Calculated properties

| formula | space group | case | theory | remark | result |
|---|---|---|---|---|---|
| aluminum arsenide | - | Ru atom occupying an Al lattice site, q = +1, defect density 1×10²⁰ cm⁻³, without phonon-carrier scattering | PBEsol (partly with r2SCAN force constants) + T-matrix and Boltzmann transport | the same calculation in r2SCAN missed its lab check on dopants that give free carriers; the defect's scattering is probably a little low | mean inverse phonon lifetime at 0.5 THz from defect-induced force-constant changes alone 0.0049 ns⁻¹; mean inverse phonon lifetime at 1 THz from defect-induced force-constant changes alone 0.086 ns⁻¹; mean inverse phonon lifetime at 1.5 THz from defect-induced force-constant changes alone 0.81 ns⁻¹; mean inverse phonon lifetime at 2 THz from defect-induced force-constant changes alone 6.5 ns⁻¹; mean inverse phonon lifetime at 3 THz from defect-induced force-constant changes alone 22 ns⁻¹; mean inverse phonon lifetime at 4 THz from defect-induced force-constant changes alone 36 ns⁻¹ |
| clean Ir(111) | - | Ga atom (in C2H6Ga; bonded to 2 C, and to 3 Ir of the surface) of the adsorbed product of the step GaMe3 → GaMe2* + Me*, 0.98 nm⁻² coverage | r2SCAN ΔSCF on r2SCAN+rVV10 geometries | its lab check passed, but had no case like this; its calibration, in a metal, may not carry over; the product may have lower forms | Ga 2p3/2 core-electron binding energy (CEBE) from E$_F$ on a scale anchored to one measured line 1115.90 eV |
| silicon | - | substitutional Ir impurity, ground-state structure at each charge state q | HSE06 | the spin is unsure | relaxation volume at charge -1, Fermi level at the top of the valence band -4.2 Å^3; relaxation volume ΔV$_{rel}$ of the -1 charge state, Fermi energy at the conduction band edge -1.4 Å^3; (dE_f/dε_∥)_min over orientations, (001) biaxial strain, tension positive, q = -1, E$_F$ = E$_{VBM}$ -48 meV/%; maximum dE_f/dε over defect orientations for biaxial tensile strain in the (001) plane, q = -1, E$_F$ at the VBM 73 meV/%; minimum ∂E$_{form}$/∂ε over orientations, uniaxial tension along [110] with lateral relaxation, charge state -1, Fermi level at E$_v$ -108 meV/%; maximum strain derivative of the defect formation energy over orientations, uniaxial tension along [110], charge state -1, Fermi level at the VBM 63 meV/% |
| unimolecular gas-phase decomposition of Si(SiH$_3$)F$_2$ to SiF$_2$ + SiH$_3$ | - | - | r2SCAN-D4//ωB97X-D3(BJ) | not checked against measurements | bond dissociation energy D_0 1.38 eV |
| antipolar orthorhombic (Pbca) ZrO2 with La on 6.25% of the cation sites and compensating vacancies on 1.56% of the O sites, with the dopants filling adjacent cation planes in turn, normal to the polar phase's b axis | - | relaxed lattice, Zr$_{30}$La$_2$O$_{63}$ simulation cell | HSE06 on r2SCAN+rVV10 geometries | not checked against measurements | calculated energy gap (counting any defect levels) 5.15 eV |
| a-SiOCN containing 11 at.% H (Si$_{40}$O$_{40}$N$_{18}$C$_{10}$H$_{14}$ cell) | - | one He atom, at the bottleneck of one simulation cell, in a ring of 8 Si, 1 C, 2 N and 5 O atoms, centered 2.13 Å from the nearest atom of the unperturbed glass, shortest contact He–H 2.19 Å | r2SCAN+rVV10 | not checked against measurements; the glass is a bond-switching model | permeation barrier (highest point on the lowest-barrier path through the glass, relative to the free gas) 0.05 eV; activation energy for diffusion, from the most stable site to the top of the easiest path through the glass 0.09 eV; zero-point contribution to the permeation barrier 0.03 eV |
| magnesium oxide | - | Br atom occupying an O lattice site, q = +1, defect density 1×10²⁰ cm⁻³, RTA at 300 K, without phonon-carrier scattering | PBEsol (partly with r2SCAN force constants) + T-matrix and Boltzmann transport | the same calculation in r2SCAN missed its lab check on dopants that give free carriers; the defect's scattering is probably a little low | 50% accumulation frequency of the lattice thermal conductivity 5.7 THz; phonon MFP at 50% thermal conductivity accumulation 27 nm |
| gas-phase reaction TiCp2Me2 + SiH4 → TiCp2HMe + SiH3Me | - | - | PBE0-D3(BJ) | - | imaginary frequency of the transition state (absolute value) 121 cm⁻¹; breaking Si-H bond length in the transition state 1.540 Å; breaking Ti-C bond length in the transition state 2.428 Å; length of the incipient Ti-H bond at the first-order saddle point 1.778 Å; length of the incipient C-Si bond at the first-order saddle point 2.295 Å |
| missing O atom with 2 H atoms added, near the boundary of amorphous HfO$_2$ on amorphous InGaZn$_4$O$_7$ | - | 5.4 angstroms inside the HfO$_2$ (amorphous) from interface 1 | r²SCAN | one site in one model; shallow levels aren't counted; the passivant doesn't stay bonded at the defect; the defect moves or rebonds away from this site | charge state stable throughout the band gap of amorphous InGaZn$_4$O$_7$ 4 e |
| amorphous phase of In-Ga-Zn-O with 1:1:2 cation stoichiometry | - | Zn atom (bonded to 4 O at 1.91 to 2.23 Å), quenched, defect-free, sample ID 1 | r2SCAN with semicore states | such values missed their lab check; a learned potential made the glass | C_Q (e²qQ/h) of ⁶⁷Zn 31.4 MHz |
| clean Ni(100) | - | etch step HBr(g) → Br (on 4 Ni) + H (on 4 Ni) (HBr breaking its H-Br bond), 0.96 nm^2 surface supercell | r2SCAN+rVV10 | - | ΔZPE of reaction (separated reactants → product) -0.03 eV |
| Na–Si pair (neutral atoms, isolated) | - | lowest-lying state found, measured from the free-atom dissociation limit | scalar-relativistic MP2 | not checked against measurements | V(r = 1.4 Å) 9.748 eV; V(r = 1.5 Å) 7.096 eV; V(r = 1.6 Å) 5.024 eV; V(r = 1.8 Å) 2.056 eV; V(r = 2 Å) 0.248 eV; V(r = 2.2 Å) -0.748 eV |
| O diffusion toward the bulk at the Nb(110) surface | - | 1.6 O atoms per nm², from the lowest-energy adsorption site to the lowest-energy subsurface site at depth ≤ 2.15 Å | BEEF-vdW on rescaled rev-vdW-DF2 geometries | - | energy barrier for the entire pathway, neglecting zero-point vibrational energy 1.83 eV |
| tetragonal Ru$_2$Al$_3$ intermetallic | I4/mmm, #139 | - | TASK | not checked against measurements | S$_F$, summed over both spins 17.9 Å⁻²; ⟨v$_F$⟩ 7.29 ×10⁵ m/s; Fermi-level DOS per atom 0.212 states/(eV atom) |
| an isolated pair of neutral P and I atoms | - | lowest electronic state found, spin-unrestricted | scalar-relativistic r2SCAN | - | N↑ − N↓ at 1.2 Å separation 2; N↑ − N↓ at 1.3 Å separation 2; N↑ − N↓ at 1.4 Å separation 2; N↑ − N↓ at 1.5 Å separation 2; N↑ − N↓ at 1.6 Å separation 2; N↑ − N↓ at 1.8 Å separation 2 |
| 4H-silicon carbide | - | complex formed by the N interstitial and the N interstitial, 4H polytype, charge -2, Cs symmetry, local vibrational mode: the 3rd highest of 6 found about its light atoms, shared by the defect's N and N | HSE06 at r2SCAN's lattice | further local modes may be missing | harm. freq. 1061 cm⁻¹ |
| adsorbed MoO$_2$Cl on tetragonal MoSi$_2$(112) (Si termination, 12.1 O/nm² preadsorbed) | - | cell cross-section 1.24 nm^2 | rev-vdW-DF2 | the surface itself rearranges; the layer rearranges into a higher form than its reference, and a lower one may exist; the layer has a lower arrangement that the search missed; may include a further rebuilding of the surface | Bader charge on the adsorbate (net) -1.80 e; Δφ on adsorption 0.28 eV; highest harmonic wavenumber of the adsorbate 720 cm⁻¹ |
| w-Zn$_{0.67}$Mg$_{0.33}$O with Li at 4.17% of the metal sites and charge-balancing vacancies at 2.08% of the O sites | - | relaxed lattice parameters and positions (zero stress), one Zn$_{30}$Mg$_{16}$Li$_2$O$_{47}$ SQS, no configurational averaging | r2SCAN+rVV10 | not checked against measurements | low-frequency dielectric constant for E ⊥ c, clamped cell 7.08; static relative permittivity ε$_r$ along c at constant strain 8.31 |
| β-silicon nitride | - | Ti interstitial, N↑ − N↓ equivalent to 3 μB at q = +1 and 2 μB at q = 0 | r²SCAN | one charge is never the lowest (negative U); such values missed their lab check | PL FWHM (0 K, hole capture, initial charge 0) 0.54 eV |
| polar orthorhombic (Pca21) ZrO2 | - | clamped to the polar phase's (001) plane at +1% biaxial strain, in its own lowest orientation | r2SCAN+rVV10 | - | V/N$_{cation}$ 34.24 Å^3; σ$_∥$ (mean in-plane stress, tensile positive) 2.9 GPa |
| monoclinic hafnium oxide | P2$_1$/c, #14 | Ti interstitial, N↑ − N↓ equivalent to 0 μB at q = 0 and 1 μB at q = -1 | HISS | the spin is unsure; a lower electronic state was found; such values missed their lab check | ΔE$_{rel}$ at q = 0, initial geometry q = -1 0.91 eV; HR factor, q = 0, starting at the q = -1 geometry 44; ħΩ (charge 0, 0/-1 configuration coordinate) 16 meV; ħΩ (charge -1, 0/-1 configuration coordinate) 23 meV |
| P in place of one Cu atom 3.5 Å below the Al-terminated θ-CuAl2(001) surface | - | - | rev-vdW-DF2 | this method missed its lab check on pure metals | substitution energy E$_{sub}$ with PH$_3$ gas minus 3/2 H$_2$ as the P reservoir and solid Cu as the Cu reservoir 0.78 eV |
| aqueous cleavage of the As-O bond of As(OH)2-OAs(OH)2 (a cluster model of the native oxide of a III-V compound of As) by HF2⁻ | - | reactants plus 3 explicit H2O, etchant conc. 1 M, direct non-adduct route | LC-ωPBE-D3(BJ)/SMD//B3LYP-D4 | this method missed its lab check | maximum Gibbs energy rise from the reactants or any minimum to a later transition state at 25 °C 66.5 kJ/mol; per-bond log10 TST rate (rate in s⁻¹) for 1 M etchant at T = 25 °C 1.2 |
| amorphous phase of In-Ga-Zn-O with 4:2:3 cation stoichiometry | - | O atom (bonded to 2 In, 1 Ga and 1 Zn; 3.16 Å from the defect) at an O vacancy (charge 0; the missing O was bonded to 3 In; nearest metals In at 1.5 Å, In at 2.1 Å, In at 2.5 Å, Zn at 2.8 Å and Zn at 3.3 Å) | HSE06 on r2SCAN geometries | such values missed their lab check; a learned potential made the glass | NQCC C_Q for ¹⁷O 2.75 MHz |
| monoclinic GaAl$_7$N$_8$ (gallium aluminum nitride) | Cm, #8 | C atom occupying a N lattice site, ordered alloy, 2a site coordinated by 3 Al and 1 Ga at an average distance of 1.91 Å | HSE06 | the host's gap may be too narrow; not checked against measurements | (+/0) defect level above the top of the valence band 0.61 eV; (+/0) defect level below the bottom of the conduction band 4.62 eV; (0/-) defect level above the top of the valence band 1.53 eV; (0/-) defect level below the bottom of the conduction band 3.70 eV |
| the reaction AlH2(N(CH3)2)* → AlH2* + N(CH3)2* on Al-terminated Al3Ta(110) | - | - | harmonic transition-state theory on optB88-vdW//rev-vdW-DF2 | the same calculation in rev-vdW-DF2 missed its lab check on barriers | log10 of the forward rate constant in s⁻¹ at 200 °C 3.0; log10 of the forward rate constant in s⁻¹ at 300 °C 4.8; log10 of the forward rate constant in s⁻¹ at 400 °C 6.1; 300 °C reverse rate constant per site at unit coverages, log10(k/s⁻¹) 9.2; reactive sticking coefficient at 300 °C (log10) 0.0 |
| non-crystalline In-Ga oxide of metal composition In:Ga = 1:2 | - | O atom (bonded to 3 Ga at 1.82 to 1.96 Å), quenched, defect-free, sample ID 2 | LAK on r2SCAN geometries | such values missed their lab check; a learned potential made the glass | NQCC C_Q for ¹⁷O 5.92 MHz |
| N dangling bond (backed by two Si) near the interface of Si$_3$N$_4$ on Si(111) | - | 0.8 angstroms inside the Si$_3$N$_4$ (amorphous) from interface 1 | r²SCAN | one site in one model; a nearby site is lower; a lower state of another sort isn't counted; the same calculation in HSE06 missed its lab check | U_eff = E(q+1) + E(q−1) − 2E(q) at q = 0 1.56 eV |
| α-quartz SiO2 | P3221 | Ga on Si's site, net spin 1 μB at charge 0 and 0 μB at charge -1 | DD-r2SCAN | such barriers missed their lab check, and real ones can be far lower | hole capture barrier from Marcus theory (initial charge state -1) 0.29 eV |
| pre-reaction complex of the gas-phase protolysis TiBr$_4$ + CH$_3$CH(CH$_3$)OH → Ti(CH$_3$CH(CH$_3$)O)Br$_3$ + HBr | - | S = 0 | ωB97X-D3(BJ) | - | ΔS with respect to the free reactants at 298 K and 1 bar -163.2 J/(mol K); Hirshfeld partial charge summed over the first reactant's atoms -0.22 e |
| clean Ru(0001) | - | (cyclopentadienyl)tris(dimethylamido)hafnium adsorbed on a full inhibitor layer of benzenethiol (bound by PhSH → C6H5* + S* + ½ H2; 1.9 per nm²), less one molecule per cell,, 1.57 nm² surface unit cell, gas-phase pressure of 10 Pa | transition-state theory on rev-vdW-DF2//r2SCAN+rVV10 | not checked against measurements; with estimated vibrations | log10 of the equilibrium fractional coverage by the intact molecule at 250 °C, ignoring reactions -1.2 |
| interstitial P at the Σ7 (321)[-111] symmetric tilt grain boundary in bcc W | - | 1 P/(0.38 nm² GB), tension ⊥ GB, T = 0 K, fixed lateral cell, 60-site bicrystal, min. width 5.5 Å, GB–GB distance 13 Å, ε vs. clean bicrystal length, tension > 0 | RPBE | not fully relaxed | axial stress at an applied strain of 14.25% 19.2 GPa; axial stress at an applied strain of 15% 16.5 GPa |